Simulation summary

vdW-DF2 gives ZrCl4 adsorbed on bare Ta(110) (coverage 0.81 per nm², intact) (remark: partly dissociated, with a bond stretched by over 18%) a shortest bond length between an Zr atom of the adsorbate and an Ta atom of the surface of 2.65 Å.